Calculated properties

Formula; Space group; Case; Functional; Remark; Substitution energy [eV]
L12 Ni3Ge; Pm-3m; Pt_Ge, site fraction 1/8; MACE-MPA-0 (machine-learned potential); -; 1.06
Pt2S3Se; -; Cl_S (site 3 of 3) in a sheet, site fraction 1/18; PBEsol; -; 0.76
Ti3AlN2 MAX phase; -; Mo_Ti (6-fold site), site fraction 1/24; PBEsol; -; 2.94
NbW3S3Se5; Pm; N_S (site 2 of 3), site fraction 1/6; rVV10; -; 1.64
molybdenum; Im-3m; Si_Mo, site fraction 1/32; HSE06; doubtful: it includes the strain energy of another functional's geometry; -0.64
Cs2MoBr6; Fm-3m; In_Mo, site fraction 1/4; r2SCAN+D3(BJ); -; -0.70
MnFeSi2; Fm-3m; Ni substituting for Mn, 1 in 8; PBEsol; -; -0.28
TaNb3As2P2; P1; W substituting for Nb (next to 2 As and 4 P), 1 in 9; SCAN; doubtful: it includes the strain energy of another functional's geometry; 1.58
Fe3PdNi4; Pmma; Co substituting for Fe (site 3 of 3), 1 in 12; r²SCAN; -; 0.24
Pa3As4; I-43d; Si_As, site fraction 1/16; HSE06; doubtful: it includes the strain energy of another functional's geometry; 1.18
C15 NbCo2; Fd-3m; La substituting for Nb, 1 in 8; LDA; doubtful: it includes the strain energy of another functional's geometry; 1.39
Ni2In2Bi; P3m1; Si_Bi, site fraction 1/6; PBEsol; doubtful; -0.72
YSi3; I4/mmm; Bi_Y (12-fold site), site fraction 1/8; r²SCAN; doubtful; 4.78
La2Pd4Ga3Si; C222; Cd substituting for Ga (4-fold site), 1 in 9; HSE06; -; 0.89
Fe2CoPt3Ni2; Pmmm; Ru_Fe, site fraction 1/8; r²SCAN; -; 1.15
In5GaP4As2; P-4m2; Ge substituting for In (next to 2 As and 2 P), 1 in 10; r²SCAN; -; 1.50
GaAl5P3Sb3; Pmm2; Ge_P (site 2 of 2), site fraction 1/6; LDA; doubtful: it includes the strain energy of another functional's geometry; 1.55
Sc6TeO12; R-3; Ti substituting for Sc, 1 in 12; MACE-MPA-0 (machine-learned potential); -; 0.69
LaCu2BiO2Te2; P4mm; Mg_Bi, site fraction 1/4; r²SCAN; -; -2.66
strontium orthostannate; P42/ncm; Se_O (site 2 of 3), site fraction 1/16; mBEEF; doubtful: it includes the strain energy of another functional's geometry; 5.08
W3ReS7Se; P3m1; Te_S (site 7 of 7), site fraction 1/21; rev-vdW-DF2; doubtful: it includes the strain energy of another functional's geometry; 1.67
Cu2ZnO4; R3m; Au substituting for Zn (6-fold site), 1 in 4; PBEsol; -; 3.21
triiron aluminide; P4/mmm; Cu_Fe (next to 4 Al and 10 Fe), site fraction 1/24; r²SCAN; -; 0.30
SrTi4O8; R-3m; Y_Sr, site fraction 1/4; PBEsol; -; -0.03